Crystal & Space group & System & Functional & Remark & Result & observed \\
\hline
orthorhombic CrIr$_{5}$(110) surface & Amm2 & d$_{slab}$ = 6.9 Å & PBEsol & - & surface energy per unit area 3.30 J/m² & - \\
orthorhombic SrV$_{3}$O$_{7}$ & Pmmn & Au dopant on a vanadium site (10-fold site), 8.33% Au doping & r2SCAN+D3(BJ)-ATM & - & total spin moment m$_{s}$ of the cell 8 Bohr magnetons; maximum atom-resolved spin moment 0.773 Bohr magnetons & - \\
cubic Y$_{3}$Cu$_{3}$Sb$_{4}$ & I$\bar{4}$3d & - & DD-r2SCANH & - & theoretical largest gap near E$_{F}$ 0.616 eV; theoretical energy separation between the highest filled and lowest empty states 0.616 eV & - \\
GaAl3P3As & Amm2 & neutral Ga-on-As antisite, 32-atom cell & r2SCAN & - & average outward displacement of the defect's nearest neighbors 0.042 Å; maximum change in position of a host atom 0.093 Å & - \\
tetragonal Sc$_{5}$Ag$_{4}$Zn(101) surface & P4/mmm & d$_{slab}$ = 9.9 Å & HSE06 & - & near-Fermi-level density of states (DOS, window half-width ≈ 0.2 eV) 0.597 states/eV per atom & - \\
monoclinic InAlI$_{4}$ & P2$_{1}$/m & neutral In vacancy, 24-site supercell & HSE06 & - & theoretical largest gap near E$_{F}$ 2.649 eV; theoretical energy separation between the highest filled and lowest empty states 0.750 eV; total spin moment m$_{s}$ of the cell 1 Bohr magnetons; maximum atom-resolved spin moment 0.337 Bohr magnetons & - \\
RhPt$_{3}$In & - & slab cut parallel to the (001) plane, approximately 8 Å in thickness, {110}-oriented in the parent tetragonal frame, aluminum in place of the outermost indium & HSE06 & - & theoretical VBM–CBM gap 0.00 eV & - \\
Li2NiO2 & - & (0001) film, about 10 Å thick, with Ag for the outermost Li & LDA & - & net spin moment 0.27 Bohr magnetons per atom & - \\
tetragonal IrRh$_{2}$(001) surface & I4$_{1}$/amd & d$_{slab}$ = 22.8 Å & r2SCAN+SOC & - & near-Fermi-level density of states (DOS, window half-width ≈ 0.2 eV) 1.267 states/eV per atom & - \\
monoclinic Ti$_{3}$GeO$_{8}$ & P2 & - & HISS & - & theoretical largest gap near E$_{F}$ 4.550 eV; theoretical energy separation between the highest filled and lowest empty states 4.550 eV & - \\
tetragonal Sr$_{5}$Se$_{4}$Te(100) surface & I4/m & d$_{slab}$ = 9.9 Å & PBEsol+D3(BJ) & - & conduction band minimum below the vacuum level 1.85 eV & - \\
tetragonal In$_{4}$PAs$_{2}$Sb & P$\bar{4}$m2 & C dopant on a P site, 1 out of 4 & r2SCAN & - & energy of substitution 3.34 eV & - \\
CoGeTe & Pbca & neutral Te-on-Co antisite, 24-atom cell, from the pure elements & WC & doubtful: it includes the strain energy of another functional's geometry & formation energy 2.95 eV & - \\
tetragonal NaAgGaBO$_{4}$ & I$\bar{4}$ & - & PBEsol & - & elastic stiffness coefficient c$_{44}$ 69.35 GPa; highest phonon frequency at q = 0 for the cell used in the calculation 845.7 cm^-1; E$_{mix}$ (ref. Ag$_{2}$GaBO$_{4}$ and Na$_{2}$GaBO$_{4}$, both I$\bar{4}$) -1.640 meV per atom; isotropic Poisson ratio (VRH) 0.336; longitudinal acoustic velocity (polycrystalline average) 6.020 km s⁻¹; S-wave velocity of the polycrystalline material 2.995 km s⁻¹ & - \\
BiGaO3 & P21/c & (001) surface, 15.1 Å film & HISS+SOC & - & valence band maximum below the vacuum level 6.87 eV & - \\
triclinic Sr$_{2}$Ga$_{2}$TaNbO$_{10}$ & P$\bar{1}$ & - & SevenNet-0 (machine-learned potential) & - & volume per atom 14.2 A^3/atom & - \\
PtAl3 & Pnma & (100) surface, 13.7 Å film & AM05 & - & near-Fermi-level density of states (DOS, window half-width ≈ 0.2 eV) 0.352 states/eV per atom & - \\
Ti$_{7}$Nb$_{3}$ & - & slab cut parallel to the (100) plane, around 13 Å in thickness, indices relative to the ordered structure's axes, outermost Ti exchanged for Ta & HSE06 & - & theoretical VBM–CBM gap 0.00 eV & - \\
tetragonal Zr$_{2}$MoRh & P4/mmm & Pb dopant on a Mo site, 1 out of 8 & HSE06 & doubtful: it includes the strain energy of another functional's geometry & energy of substitution -0.28 eV & - \\
tetragonal CsAuBr₃ perovskite & - & (100) surface plane, 3.8 Å thick & HSE06@PBE & - & theoretical min. direct gap 1.645 eV & bulk CsAuBr3 (distorted perovskite, I4/mmm): optical gap 1.6 eV (optical reflectivity) \\
orthorhombic Ga$_{2}$Al$_{3}$PAs$_{4}$ & Imm2 & neutral Al antisite on the As site (site 2 of 4), 30-site supercell & r2SCAN+D3(BJ) & doubtful: the moment doesn't fit the electron count, so bands are partly filled on this k-mesh & total spin moment m$_{s}$ of the cell 0.925 Bohr magnetons; maximum atom-resolved spin moment 0.135 Bohr magnetons & - \\
rhombohedral RbAu$_{3}$Si(11$\bar{2}$0) surface & R3m & d$_{slab}$ = 13.6 Å & PBEsol & - & work function 3.48 eV & - \\
tetragonal RhPd$_{4}$Ni$_{4}$(110) surface & I4/mmm & d$_{slab}$ = 22.4 Å & optPBE-vdW & doubtful: it includes the strain energy of another functional's geometry & surface energy per unit area 1.64 J/m² & - \\
Pt$_{2}$AuSn$_{4}$ & - & slab cut parallel to the (0001) plane, around 9 Å in thickness, indices relative to the ordered structure's axes, outermost Sn exchanged for Ge & r2SCAN & doubtful & near-Fermi-level density of states (DOS, window half-width ≈ 0.2 eV) 0.563 states/eV per atom & - \\